- one W adatom at the A step of Pd(111), the step with a square microfacet: GGA-PBEsol (remark: the adatom is metastable, as it's lower once it enters or rearranges the surface) distance to the nearest Pd atom at the step's foot 2.37 Å, net Bader charge at the bottom of the step 1.02 e, size of the Hirshfeld local spin moment at the step foot 0.00 Bohr magnetons